DFT results

Eu1 N4 P2 [Ama2] was studied in DFT-PBE, where its mass per unit volume equals 5.19 g/cm^3, its formation energy ΔEcp relative to the most competing phases equals -207 meV per atom and its E_coh equals 5.08 eV atom⁻¹.

Ba5Pt5Ga [Amm2] was studied in DFT-r2SCAN, where its enthalpy of formation equals -0.82 eV atom⁻¹.

Within DFT-r2SCAN, C2 Cd1 N2 [C2/m] is found to have a mass per unit volume of 3.02 g/cm^3, a formation energy ΔEcp relative to the most competing phases of 479 meV per atom and an E_coh of 4.71 eV atom⁻¹. When C2 Cd1 N2 (Pn-3m) is measured, the density is 2.23 g/cm³.

Within r2SCAN+rVV10, As1 Li3 Mn2 Te2 [P4/nmm] is found to have a largest atomic magnetic moment of 4.11 μ_B, a saturation magnetisation μ_0M_s of 0.00 T and an energy change from FM to the most stable non-FM ordering of -369 meV per magnetic atom.

NbSe2 (niobium diselenide) [P-3m1] was studied in r2SCAN+D4, where its largest atomic magnetic moment equals 0.55 μ_B, its saturation magnetisation μ_0M_s equals 0.15 T, its magnitude of the spin polarization at the Fermi level equals 64 % and its energy change from FM to the most stable non-FM ordering equals 0.0 meV per magnetic atom.

Ba2MgTeO6 [Fm-3m] was studied in r2SCANh, where its calculated energy band gap equals 3.95 eV.

Ba1 Cu1 F1 Se1 [P4/nmm] was studied in a fit to the RPA's screening (on r2SCAN's bands), where its range-separation parameter equals 1.28 Å⁻¹.

Lu3 P4 Y2 [R-3m] was studied in DFT-PBE, where its enthalpy of formation equals -1.41 eV atom⁻¹.